an As dangling bond (backed by three Ga) with added F near the interface of HfO2 on GaAs(110), 0.9 Å into the GaAs from interface 1, the upper (110) face of GaAs against HfO2
functional: HISS
remark: one site in one model; one charge is only metastable; a lower structure may be missing; the passivant also bonds to other atoms; the passivant doesn't stay bonded at the defect; the defect moves or rebonds away from this site; the same calculation in HSE06 missed its lab check
energy of the 0/-1 transition level relative to the valence-band edge of GaAs: -0.22 eV

a Ga vacancy near the interface of Al2O3 on Ga-terminated GaAs(001), 9.0 Å into the GaAs from interface 2, the lower cation-terminated (001) face of GaAs against Al2O3, at a site bonded to 4 As
functional: DFT-HSE06
remark: one site in one model; a metastable level; this method missed its lab check
energy of the -1/-2 transition level relative to the valence-band edge of GaAs: 0.39 eV
trap level (-1/-2) below EC of GaAs: 0.86 eV
E(-1/-2) − EV, with EV of amorphous Al2O3: 3.19 eV
CTL (-1/-2) depth below the a-Al2O3 CBM: 2.25 eV